First-principles data

Within r2SCAN+rVV10, amorphous Si58Al42 oxynitride with 47% N (remark: a learned potential made the glass) is found to have an electronic dielectric constant εel of 3.29 and an εs of 8.69. Within r2SCAN+rVV10, 58.6HfO2–14.9Al2O3–26.4TiO2 glass (mol%) (remark: a learned potential made the glass) is found to have an electronic dielectric constant εel of 4.22 and an εs of 17.6.